Calculated properties

formula & symmetry & case & method & theoretical minimum direct band gap [eV] \\
\hline
C₆Cl₄S₄ & No. 14 & under uniaxial strain of -1.2% in the [001] direction & r2SCAN+D3(BJ) & 1.234 \\